Formula & Symmetry & Functional & Result \\
\hline
FeCoC2O6 & R-3 & DFT-LDA & unit-cell parameter a 4.599 angstrom; c-axis lattice parameter 14.35 angstrom; density 4.451 g cm⁻³; avg. NN distance rNN 1.442 angstrom; minimum first-shell distance around O 1.289 angstrom; largest O–ligand distance in the first coordination shell 1.289 angstrom \\
HfZrN2 & P4/mmm & GGA-PBEsol & unit-cell parameter a 3.199 angstrom; c-axis lattice parameter 4.520 angstrom; density 10.69 g cm⁻³; avg. NN distance rNN 2.260 angstrom; minimum first-shell distance around Zr 2.260 angstrom; largest Zr–ligand distance in the first coordination shell 2.262 angstrom \\